With r²SCAN, we obtain for vanadium substituting for Cr in Cr3 Ga1 (space group Pm-3n) (1 out of 24) a substitution energy E_sub of -0.69 eV. With GGA-PBEsol, we obtain for the (110) surface plane of rock-salt cesium chloride (space group Fm-3m) (d_slab = 12.5 Å) an electron affinity χ of 1.33 eV. Calculations on the (010) surface plane of As1 B2 N1 (space group C2/m) (d_slab = 6.5 Å) with GGA-PBE yield a surface formation energy of 0.35 J m-2. With GFN1-xTB (tight binding), we obtain for Si5Ge3 (space group P-43m) a theoretical maximum bandgap in the neighbourhood of the Fermi energy of 0.246 eV and a theoretical E_gap (HOMO-LUMO) of 0.246 eV. With GGA-PBE, we obtain for the (001) surface plane of CoP (cobalt monophosphide) (space group Pnma) (d_slab = 13.7 Å) a vacuum work function of 4.81 eV. With HSE06@PBE, we obtain for a (010) film of ZrO2 (zirconia) (about 10 Å thick, with sulfur in place of the outermost oxygen) an electron affinity χ of 4.01 eV. Calculations on the (010) surface of MgSnO2 (space group P21/m) (5.3 Å film) with HSE06@PBE yield a valence band maximum below the vacuum level of 5.18 eV. With LDA, we obtain for ordered Ti2TaMo0.5W0.5Si4 (space group Amm2) a mean density of states in a window of roughly ±0.4 eV centred on E_F of 0.505 states/eV per atom. With GFN1-xTB (tight binding), we obtain for wurtzite Si0.5Ge0.5 a volume of 23.2 A^3/atom. Calculations on Vac_{Te} (q = 0) (site 2 of 4) in ordered W0.75Mo0.25STe (space group P3m1) (36-atom supercell, referenced to the pure elements) with GGA-PBE (remark: doubtful: it includes the strain energy of another functional's geometry) yield an E_form of 1.20 eV. Calculations on a sheet of In1 Sb1 Te3 (space group R3m) (layer number N = 1) with PBEsol+D3(BJ) (remark: doubtful: it includes the strain energy of another functional's geometry) yield a ΔE_f of -0.02 eV per atom. With LDA, we obtain for Ga2BP3 (space group Cc) a length of lattice vector a of 6.213 angstrom, a b-axis length of 10.84 angstrom and a lattice parameter c of 6.155 angstrom. Calculations on K2ReI6 (potassium hexaiodorhenate) (space group Fm-3m) with GGA-PBE yield a magnetic moment of 0.33 μB/atom. Calculations on Hf1 N3 Ti2 (space group I4/mmm) with PW91 yield a mean density of states in a window of roughly ±0.4 eV centred on E_F of 0.377 states/eV per atom. With GGA-PBEsol, we obtain for the (100) surface of ThPt2Si2 (space group P4/nmm) (8.5 Å film) a vacuum work function of 4.12 eV. Calculations on ordered Sc0.4In0.2Al0.2Ga0.2N (space group Cm) with PET-OMAD-S+D3(BJ) (machine-learned potential) yield a modulus of rigidity (Hill average) of 125.1 GPa, an E_Hill of 311.7 GPa, a highest Γ-point phonon frequency of the simulation cell of 654.5 cm⁻¹, a formation energy referenced to the Cm phases of Sc2InAl2N5 and Sc2InGa2N5 of 0.457 meV atom⁻¹, a Voigt-Reuss-Hill Poisson ratio ν_VRH of 0.245 and a polycrystalline longitudinal elastic wave velocity v_l of 7.898 km s⁻¹.